DFT results

DFT-PBEsol predicts that KNiIO6 [P312] (temperature: 300, grain: 50) has a lattice thermal conductivity in its best direction at 300 K by the Boltzmann equation in PBEsol of 10.59 W/(m K), a mean lattice thermal conductivity with one isotope of each element at 300 K by the Boltzmann equation in PBEsol of 7.55 W/(m K), a share of the heat-carrying phonons' scattering that is by four-phonon collisions at 300 K by the Boltzmann equation in PBEsol of 12.6 %, a free path beyond which half of the heat is carried at 300 K by the Boltzmann equation in PBEsol of 23.1 nm, a lattice thermal conductivity along a at 300 K by the Boltzmann equation in PBEsol of 10.59 W/(m K) and a lattice thermal conductivity along b at 300 K by the Boltzmann equation in PBEsol of 10.59 W/(m K).
DFT-r2SCAN predicts that triclinic NaSr2Au4 [P-1] has a density of 9.28 g/cm³, an energy above competing phases of 63 meV/atom, a cohesive energy of 3.25 eV/atom and a states at Fermi level of 0.31 per eV per atom.
DFT-r2SCAN predicts that YSc4O [Cmcm] has a resistivity at 300 K of a square wire 8 nm wide in r2SCAN, with any correction for spin-orbit coupling of 85.9 μΩ cm, a Drude lifetime of the electrons at 300 K in r2SCAN, with any correction for spin-orbit coupling of 8.5 fs, a phonon-limited resistivity at 77 K by Ziman's formula in r2SCAN, with any correction for spin-orbit coupling of 18.01 μΩ cm, a plasma energy in r2SCAN, with any correction for spin-orbit coupling of 2.25 eV, a rise of the phonon-limited resistivity with temperature at 300 K of 0.364 % per K and a ratio of the highest to the lowest resistivity by direction in r2SCAN, with any correction for spin-orbit coupling of 2.11.
DFT-r2SCAN predicts that hexagonal La10Si8O3 [P6/mmm] has a width of the hyperbolic range of photon energy of 0.00 eV, a chroma C* of 4, a lightness L* of 72.4, a redness a* of 4, a yellowness b* of 2 and a least plasma energy over polarisations of 1.74 eV.
Boltzmann equation in r2SCAN+rVV10, with Mg's mass set to 96 gives rocksaline MgMoN2 (temperature: 300, grain: 20, mass of: Mg, mass: 96.0) a share of the lattice thermal conductivity that is tunnelling between modes at 300 K by the Boltzmann equation in r2SCAN, with one element's mass changed of 0.33 %, a share of the heat-carrying phonons' scattering that is by four-phonon collisions at 300 K by the Boltzmann equation in r2SCAN, with one element's mass changed of 5.2 %, a free path beyond which half of the heat is carried at 300 K by the Boltzmann equation in r2SCAN, with one element's mass changed of 59.2 nm, a lattice thermal conductivity along a at 300 K by the Boltzmann equation in r2SCAN, with one element's mass changed of 51.15 W/(m K), a lattice thermal conductivity along b at 300 K by the Boltzmann equation in r2SCAN, with one element's mass changed of 51.15 W/(m K) and a lattice thermal conductivity along c at 300 K by the Boltzmann equation in r2SCAN, with one element's mass changed of 30.04 W/(m K).
r2SCAN+U gives Mg3Ni3MnO8 [R-3m] a volume of 9.7 Å³ per atom.
DFT-r2SCAN gives orthorhombic HfTiN [Pmn21] a logarithmic mean energy of the phonons that couple in r2SCAN of 27.7 meV, a London penetration depth without defects in r2SCAN of 64 nm, a coherence length without defects of 377 nm, a spread of the superconducting gap over the Fermi surface in r2SCAN of 67 % and a product of λ and the phonons' mean square energy in r2SCAN of 638 meV².
DFT-r2SCAN predicts that a (0001)-oriented surface of rhombohedral Ag6Zn7 [R-3m] has a surface energy of 1.06 J/m².
DFT-r2SCAN predicts that Ba3Co2O9 [R-3c] has a shear modulus of 38 GPa and a Young's modulus of 98 GPa.
DFT-r2SCAN gives a (001)-oriented surface of monoclinic Fe3Ga4 [C2/m] a work function of 4.53 eV.
DFT-r2SCAN predicts that tetragonal Nb4Ni5Sn5 [I-4] has a net magnetic moment of 0.00 μB per atom.
r2SCAN+U gives Li11FeW7O28 [Cm] a largest atomic moment of 3.98 μB, a magnetisation of 0.00 T and a lead of parallel spins over the best other order of -2 meV per magnetic atom.
r2SCAN+rVV10 gives monoclinic Hg5Se [C2/m] a shear modulus of 7 GPa and a Young's modulus of 20 GPa.
spin-polarised G₀W₀@r2SCAN predicts that trigonal BaMnTeO6 [P312] (start: r²SCAN) has a margin from the conduction edge up to the lowest empty d level by G0W0 from r2SCAN of 0.00 eV.
rev-vdW-DF2 predicts that rhombohedral Ho2CCl2 [R-3m] has a formation energy of -1.71 eV per atom.
DFT-r2SCAN predicts that orthorhombic Ti3GeO8 [C222] has a bulk modulus of 200 GPa.
DFT-r2SCAN predicts that monoclinic Li2SnS3 [Cc] has a lattice thermal conductivity along a at 300 K by the Boltzmann equation in r2SCAN of 5.50 W/(m K), a lattice thermal conductivity along b at 300 K by the Boltzmann equation in r2SCAN of 4.98 W/(m K), a lattice thermal conductivity along c at 300 K by the Boltzmann equation in r2SCAN of 8.08 W/(m K), a free path beyond which half of the heat is carried at 300 K by the Boltzmann equation in r2SCAN of 84.7 nm, a mean lattice thermal conductivity with one isotope of each element at 300 K by the Boltzmann equation in r2SCAN of 6.02 W/(m K) and a share of the heat-carrying phonons' scattering that is by four-phonon collisions at 300 K by the Boltzmann equation in r2SCAN of 12.4 %.
r2SCAN+U predicts that Cr7(PO4)6 [P-1] has a volume of 10.9 Å³ per atom.
DFT-r2SCAN gives hexagonal GaZr3N2 [P63/mmc] a phonon-limited resistivity at 300 K along the best direction in r2SCAN, with any correction for spin-orbit coupling of 66.98 μΩ cm.
DFT-r2SCAN gives tetragonal Ti2CrB2 [P4/mbm] a density of 5.23 g/cm³, an energy above competing phases of 42 meV/atom, a cohesive energy of 5.70 eV/atom and a states at Fermi level of 0.41 per eV per atom.
DFT-r2SCAN gives orthorhombic Ca3GaAs3 [Pnma] a formation energy of -1.21 eV per atom.
DFT-r2SCAN gives Ca2Cu3SbO6 [R-3c] a volume of 14.2 Å³ per atom.
r2SCAN+rVV10 predicts that hexagonal Rb2PdF6 [P63mc] has a density of 4.52 g/cm³, an energy above competing phases of -70 meV/atom and a cohesive energy of 3.65 eV/atom.
r2SCAN+rVV10 predicts that PbNd2Si2Se8 [Cc] has a static dielectric constant of 15.9.